Simulation summary

Within DFT (LDA), ZrMoIr6 in P4/mmm is found to have a theoretical energy band gap of 0.00 eV.

Within DFT-r2SCAN, SrLa2PbO6 in R-3, rhombohedral is found to have a volume of 16.7 A^3/atom.

Within mBEEF, Rb2LiYBr6 in Fm-3m, cubic (on the lattice of Rb2LiYCl6) is found to have a theoretical energy band gap of 4.77 eV.

LaTiAu2Ga in I-4m2 was studied in vdW-DF-cx, where its electronic density of states near the Fermi level (within about 0.2 eV) equals 0.791 states/eV per atom.